{"compound": "4H-SiC", "space_group": "P63mc", "system": "Cl on C's site next to N on C's site, 4H polytype, charge +1, spin 1/2, on the hexagonal site of C and the hexagonal site of C, about C1 symmetry", "method": "DD-PBE0 on HSE06 geometries", "summed spin population Σρ(C) [electrons]": 0.28, "summed spin population Σρ(Cl) [electrons]": 0.02, "summed spin population Σρ(N) [electrons]": 0.00, "summed spin population Σρ(Si) [electrons]": 0.70}
{"compound": "β-Si3N4", "system": "Hf–C defect pair (HfSi–CSi), q = -3, S = 1/2, approximately C1 symmetry", "method": "r2SCAN on HSE06 geometries", "summed spin population Σρ(C) [electrons]": 0.53, "summed spin population Σρ(Hf) [electrons]": 0.07, "summed spin population Σρ(N) [electrons]": 0.29, "summed spin population Σρ(Si) [electrons]": 0.11}